DFT-r2SCAN run on OsRuB₄ in P6̄m2, no. 187 finished: calculated density = 10.31 g/cm³, E_compound − E_competing phases = 16 meV atom⁻¹, density of states at the Fermi level = 0.30 per eV per atom
r2SCAN+U run on MnTlO₂ in P1̄, no. 2 finished: calculated bandgap energy = 1.70 eV